GGA-PBEsol predicts that Al3 Ga1 N4 (Pm, no. 6) has a mean distance from Ga to its 4 nearest neighbours of 1.941 Å.
GGA-PBEsol predicts that Al2 Ga1 N3 (Cm, no. 8) has a mean distance from Ga to its 4 nearest neighbours of 1.946 Å.
GGA-PBE gives Al2 Ga1 O12 P3 (C2, no. 5) a mean distance from Ga to its 4 nearest neighbours of 1.843 Å and a mean distance from Al to its 4 nearest neighbours of 1.753 Å.
PBE+D3(BJ) predicts that Al1 Ga2 In3 Se6 (Cm, no. 8) has a mean distance from Ga to its 4 nearest neighbours of 2.571 Å and a mean distance from Al to its 4 nearest neighbours of 2.529 Å.
GGA-PBE gives Al1 Ga3 Sb4 (Cm, no. 8) a mean distance from Ga to its 4 nearest neighbours of 2.692 Å.
DFT-LDA predicts that Al2 Ga1 N8 Nb3 (Pm, no. 6) has a mean distance from Ga to its 4 nearest neighbours of 1.923 Å and a mean distance from Al to its 4 nearest neighbours of 1.885 Å.
GGA-PBEsol gives Al2 Ga1 In1 O6 (Cm, no. 8) a mean distance from Ga to its 4 nearest neighbours of 1.995 Å and a mean distance from Al to its 4 nearest neighbours of 1.785 Å.
GGA-PBE predicts that InGaAl2P3As (Cm) has a mean distance from Ga to its 4 nearest neighbours of 2.407 Å and a mean distance from In to its 4 nearest neighbours of 2.572 Å.
GGA-PBE predicts that Al1 As2 Ga1 In4 P4 (Cm, no. 8) has a mean distance from Ga to its 4 nearest neighbours of 2.472 Å and a mean distance from Al to its 4 nearest neighbours of 2.447 Å.
GGA-PBEsol gives InGaAl4N6 (Cm) a mean distance from Ga to its 4 nearest neighbours of 1.973 Å and a mean distance from In to its 4 nearest neighbours of 2.107 Å.
GGA-PBE predicts that Al1 Ga3 O6 (Cm, no. 8) has a mean distance from Ga to its 4 nearest neighbours of 1.905 Å and a mean distance from Al to its 4 nearest neighbours of 1.916 Å.
GGA-PBE gives Al2 Ga1 In1 N6 Sc2 (Cm, no. 8) a mean distance from Ga to its 4 nearest neighbours of 2.020 Å and a mean distance from Sc to its 4 nearest neighbours of 2.093 Å.
r²SCAN predicts that In3GaAlP4As (Cm) has a mean distance from Ga to its 4 nearest neighbours of 2.395 Å and a mean distance from In to its 4 nearest neighbours of 2.563 Å.
GGA-PBE predicts that Al2 Ga1 In2 N6 Sc1 (Cm, no. 8) has a mean distance from Ga to its 4 nearest neighbours of 2.021 Å and a mean distance from Sc to its 4 nearest neighbours of 2.108 Å.
GGA-PBEsol gives Al1 As4 Ga2 P2 Sb3 (Cm, no. 8) a mean distance from Ga to its 4 nearest neighbours of 2.455 Å and a mean distance from Al to its 4 nearest neighbours of 2.446 Å.
DFT-LDA gives In2GaAlN4 (Cm) a mean distance from Ga to its 4 nearest neighbours of 1.962 Å and a mean distance from In to its 4 nearest neighbours of 2.116 Å.